Calculated properties

Q: What does RPBE give for P diffusion along the Σ7 (321)[-111] symmetric tilt grain boundary in fcc Ir (remark: the same calculation in r2SCAN missed its lab check)?
A: The E$_{segr}$ vs the solute in its ground-state site in bulk Ir (<0 = bound) is -1.82 eV.